Calculated properties

## an isolated pair of neutral He and As atoms, lowest electronic state found, classical scattering by the repulsive part of the potential, by centre-of-mass energy
scalar-relativistic LDA results
remark: not checked against measurements
momentum-transfer cross section (at 100 eV): 1.36 Å²
momentum-transfer cross section (at 300 eV): 0.655 Å²
momentum-transfer cross section (at 1000 eV): 0.246 Å²
momentum-transfer cross section (at 3000 eV): 0.0892 Å²

## aqueous [Ga(H2PO2)(H2O)5]²⁺, octahedral, singlet, ligand bound by 1 O; ligand, in any protonation state: hypophosphite
B3LYP-D4/C-PCM with 12 explicit outer waters results
mean bond length from Ga to the ligand's O: 1.948 Å
mean bond length from Ga to water: 2.007 Å
number of hydrogen bonds donated to the outer waters: 9
number of hydrogen bonds accepted from the outer waters: 3

## a shorted capacitor of wurtzite Al0.67Sc0.33N (0001) between Pt(111) electrodes, 8 cation planes thick, ordered alloy with zigzag chains of the rarer cation, fcc Pt strained to fit the film, abrupt single-domain model, with 1/3 H added for each outermost cation at its top interface, polarized toward the top interface
RPBE on r²SCAN+rVV10 geometries results
remark: not checked against measurements; includes any change in the interface's reconstruction
energy change from the stoichiometric interface (relative to H2 at 0 K, uncorrected): 0.08 eV per H added

## a-Al2O3 (7.2 F/nm²), F atom (bonded to B) of intact adsorbed BF3, coverage 0.90 × 10¹⁴ cm⁻²
PBEsol ΔSCF on r²SCAN+rVV10 geometries results
remark: not checked against measurements; one small patch, and a learned potential made the glass; the surface is metastable, as it has a lower form; a bond of the surface opens
core-level F 1s binding-energy shift (relative to F bonded to B in gaseous BF3): -2.14 eV

## freestanding (-111)-oriented monoclinic ZrO2 (P21/c) thin film with a thickness of 6 cation layers, bare, doped with 1 Si for Zr per 44 Å² cell, dopants in the second cation layer
r²SCAN+rVV10 results
remark: not checked against measurements
solution energy (taking up α-cristobalite and giving off monoclinic ZrO2): 2.020 eV per Si
change on doping in the vacuum-level step (face near the dopants minus far face): -0.14 eV

## amorphous In-Zn oxide (In:Zn = 1:1), Zn atom (bonded to 4 O at 1.90 to 2.13 Å), defect-free, quenched sample 3
LAK on r²SCAN geometries results
remark: such values missed their lab check; a learned potential made the glass
quadrupole coupling C_Q of ⁶⁷Zn: 24.7 MHz

## a-SiO2 slab with 4.1 surface OH per nm², reaction [C2H3O2]* + Hf(MeCp)2Me2 → Me* + [C2H3O2]Hf(MeCp)2Me (Hf(MeCp)2Me2 = dimethylbis(methylcyclopentadienyl)hafnium) at a full inhibitor layer of acetic acid (bound by AcOH + OH* → C2H3O2* + H2O; 3.4 per nm²), less one molecule per cell,, surface cell area 1.45 nm², p = 10 Pa
transition-state theory on r²SCAN+rVV10 results
remark: not checked against measurements; from a constrained structure, not a true saddle; one patch of a glass that a learned potential made; the slab has a lower form; with estimated vibrations
log10 of the prefactor of the reaction from the adsorbed state in s⁻¹ (250 °C): 11.2
log10 of the rate constant of the reaction from the adsorbed state in s⁻¹ (250 °C): -1.4

## Si-O scission by H3PO4(aq) in Si(OH)3-OAl(OH)2(H2O) (Al silicate cluster), plus 3 explicit H2O, etchant conc. 1 M, proceeding associatively
ωB97M-V/SMD//B3LYP-D4 results
remark: this method missed its lab check; includes the metal's uptake of water; the metal may hold too few waters; forms with a further bridge, which can be much lower, were left out
Gibbs energy of the product complex relative to the separated reactants (25 °C): -2.3 kJ/mol

## near-interfacial V_O defect with one Se atom added, a-Al2O3 on a-InGaZnO4, within non-crystalline Al2O3, 0.6 Å from interface no. 1
r²SCAN results
remark: one site in one model; a metastable level in HSE06; the passivant doesn't stay bonded at the defect; includes a wider rearrangement of the stack; its depth differs with its charge; the same calculation in HSE06 missed its lab check
transition level above valence band of amorphous InGaZnO4 (+4/+3): 1.18 eV

## aqueous cleavage of the Si-H bond of Si(OH)-H on an edge of a ten-atom cage cut from silicon and capped with H, as on a (100) face (a cluster model of silicon) by water, 3 additional explicit water molecules, pure water, associative mechanism
ωB97M-V/SMD//B3LYP-D4 results
remark: this method missed its lab check
gas-phase electronic part of the Gibbs energy barrier at 25 °C: 80.9 kJ/mol
continuum solvation part of the Gibbs energy barrier at 25 °C: -20.4 kJ/mol
zero-point part of the Gibbs energy barrier at 25 °C: -3.9 kJ/mol
thermal enthalpy part of the Gibbs energy barrier at 25 °C: -3.2 kJ/mol
entropic (-TΔS) part of the Gibbs energy barrier at 25 °C: 53.3 kJ/mol

## a-InGaZnO4 (low density, 5.53 g/cc), Ga atom (bonded to 4 O; 2.91 Å from the defect) at an O vacancy (charge +2; the missing O was bonded to 2 In and 1 Ga; nearest metals In at 2.4 Å, In at 2.5 Å, Ga at 2.9 Å, Ga at 3.0 Å and Zn at 3.1 Å)
r²SCAN results
remark: not checked against measurements; a learned potential made the glass; without the cell's charged background, about 0.2 eV higher per unit of positive charge; with the core hole its sign may differ
initial-state Ga 1s binding-energy shift (relative to its element's mean in the defect-free film): -0.02 eV
initial-state Ga 1s binding-energy shift (relative to the same atom without the defect): 0.01 eV

## Sb≡Si3 in place of •Si≡Si3 near the (001) Si/HfO2 interface, interface 2 (lower Si(001) face in contact with HfO2), 0.7 Å into the Si
HISS results
remark: one site in one model; not checked against measurements
passivation reaction energy (negative if exothermic) exchanging atoms with rhombohedral Sb and Si (Fermi level at mid-gap of Si): -1.06 eV